bare Ru(0001), reaction [C2H5S]* + Ru(tmm)(CO)3 → [C2H5S]Ru(tmm)(CO)2* + CO (Ru(tmm)(CO)3 = tricarbonyl(trimethylenemethane)ruthenium) at a full inhibitor layer of ethanethiol (bound by EtSH → C2H5S* + ½ H2; 6.3 per nm²), 1.57 nm² cell by optB88-vdW//r2SCAN+rVV10 (remark: not checked against measurements; from a constrained structure, not a true saddle) → transition-state energy relative to the separated reactants 4.61 eV, activation barrier relative to the adsorbed state 5.06 eV
amorphous Al2O3 with 7.2×10¹⁴ OH/cm², reaction phenol → OPh* + H* (by O-H scission), 1.11 nm² supercell by ωB97M-V//r2SCAN+rVV10 (remark: r2SCAN+rVV10 missed its lab check on barriers; a lower path may exist; one patch of a glass that a learned potential made; the slab has a lower form) → transition-state energy relative to the separated reactants -0.44 eV
amorphous Si3N4 with 4.3 NH2 and 4.3 NH per nm², reaction [C6H5S]* + HfCl4 → Cl* + [C6H5S]HfCl3 at a full inhibitor layer of benzenethiol (bound by PhSH + NH2* → C6H5S* + NH3; 3.4 per nm²), less one molecule per cell,, 1.16 nm² cell by HSE06-D3(BJ)//r2SCAN+rVV10 (remark: not checked against measurements; an unconfirmed saddle; its edge-sharing tetrahedra may be unusually reactive; one patch of a glass that a learned potential made; the slab has a lower form) → transition-state energy relative to the separated reactants 0.39 eV, activation barrier relative to the adsorbed state 1.94 eV
amorphous SiO2 with 4.1×10¹⁴ OH/cm², reaction O-[C6H15Si]* + MoCl5 → O-MoCl4* + [C6H15Si]Cl at a full inhibitor layer of butyl(dimethylamino)dimethylsilane (bound by SiMe2(nBu)(NMe2) + H* → SiC6H15* + C2H7N; 2.1 per nm²), 1.45 nm² supercell by r2SCAN+rVV10 (remark: not checked against measurements; an unconfirmed saddle; one patch of a glass that a learned potential made; the slab has a lower form) → transition-state energy relative to the separated reactants 1.64 eV, activation barrier relative to the adsorbed state 2.31 eV
Mo(110) (clean surface), reaction Mo(NMe2)4 → Mo(NMe2)3* + NMe2* (Mo(NMe2)4 = tetrakis(dimethylamido)molybdenum) at a full inhibitor layer of butanethiol (bound by BuSH → C4H9S* + ½ H2; 5.9 per nm²), less one molecule per cell,, 1.54 nm² supercell by r2SCAN+rVV10 (remark: not checked against measurements; from a constrained structure, not a true saddle) → transition-state energy relative to the separated reactants 5.61 eV, inhibitor-induced shift in transition-state energy (inhibited minus uninhibited surface, each at its best site) 9.88 eV
W(110) (clean surface), reaction HfCp(OMe)3 → C8H13HfO3* + H* (by C-H scission; HfCp(OMe)3 = (cyclopentadienyl)trimethoxohafnium) at a full inhibitor layer of acetic acid (bound by AcOH → C2H3O2* + ½ H2; 7.4 per nm²), less one molecule per cell,, 1.48 nm² supercell by rev-vdW-DF2//r2SCAN+rVV10 (remark: not checked against measurements) → transition-state energy relative to the separated reactants 1.62 eV, activation barrier relative to the adsorbed state 1.82 eV, inhibitor-induced shift in transition-state energy (inhibited minus uninhibited surface, each at its best site) 4.29 eV
TiN(111), with a full layer of O in the places of the next N, and H on one O in three, carrying the product of O-H* + MoO2Cl2 → O-MoO2Cl* + HCl, reaction MoO2Cl* + H2 → (MoO2Cl·H2)* (with its H-H bond parted), 0.93 nm² cell by optB88-vdW//r2SCAN+rVV10 (remark: not checked against measurements; other bonds change too) → transition-state energy relative to the separated reactants 2.13 eV, maximum barrier from a local minimum on the reaction path 1.96 eV, reaction energy from the separated reactants to the adsorbed products, with the surface annealed -1.10 eV
P-doped silica glass (PSG, atomic P/Si = 1/8, Si32P4O74 supercell), reaction Si-O + H2O → Si-OH + H-O of one molecule with one Si-O bond, one representative site, d(Si–O) = 1.62 Å, ∠Si–O–Si = 148°, attacked Si bound to 4 O, leaving O to 2 Si by rev-vdW-DF2 on r2SCAN+rVV10 geometries (remark: barely checked against measurements; the glass is a bond-switching model; probably about 0.2 eV too low, to judge by coupled cluster on molecules) → E(TS) − E(free molecule) − E(empty glass) 1.40 eV, barrier height from the molecule's lowest-energy configuration adjacent to the bond 1.52 eV
amorphous HfO2 with 6.7×10¹⁴ OH/cm², reaction O-H* + MoO2Cl2 → O-MoO2Cl* + HCl at a full inhibitor layer of trimethoxy(propyl)silane (bound by Si(nPr)(OMe)3 + H* → SiC5H13O2* + CH4O; 2.5 per nm²), less one molecule per cell,, 1.19 nm² supercell by HSE06-D3(BJ)//r2SCAN+rVV10 (remark: not checked against measurements; an unconfirmed saddle; one patch of a glass that a learned potential made) → transition-state energy relative to the separated reactants -0.83 eV, activation barrier relative to the adsorbed state 0.82 eV, inhibitor-induced shift in transition-state energy (inhibited minus uninhibited surface, each at its best site) 0.33 eV
organosilicate glass (SiCOH) with CH3/Si = 2/3 (Si27C18O45H54 model), reaction Si-O + H2 → Si-H + H-O of one molecule with one Si-O bond, single typical site: bond length 1.64 Å, Si under attack with 3 O and 1 C neighbors, departing O with 2 Si neighbors and a bond angle of 138° by PBE0-D3(BJ) on r2SCAN+rVV10 geometries (remark: barely checked against measurements; the glass is a bond-switching model; probably about 0.2 eV too low, to judge by coupled cluster on molecules) → E(TS) − E(free molecule) − E(empty glass) 2.67 eV, barrier height from the molecule's lowest-energy configuration adjacent to the bond 2.75 eV
Pt(111) (clean surface), reaction [C4H9S]* + MoO2Cl2 → Cl* + [C4H9S]MoO2Cl at a full inhibitor layer of butanethiol (bound by BuSH → C4H9S* + ½ H2; 5.4 per nm²), 1.67 nm² supercell by rev-vdW-DF2//r2SCAN+rVV10 (remark: not checked against measurements; from a constrained structure, not a true saddle; the top may be a constrained point on the way into the layer) → transition-state energy relative to the separated reactants 1.51 eV
amorphous SiO2 with one OH group to six Si (modelled as Si36O75H6), reaction Si-O + H2 → Si-H + H-O of one molecule with one Si-O bond, at one 1.61 Å bond picked as typical, with the attacked Si bonded to 4 O, and the leaving O to 2 Si at an angle of 134° to the bond by PBE0-D3(BJ) on r2SCAN+rVV10 geometries (remark: barely checked against measurements; the glass is a bond-switching model; probably about 0.2 eV too low, to judge by coupled cluster on molecules) → E(TS) − E(free molecule) − E(empty glass) 2.58 eV, barrier height from the molecule's lowest-energy configuration adjacent to the bond 2.70 eV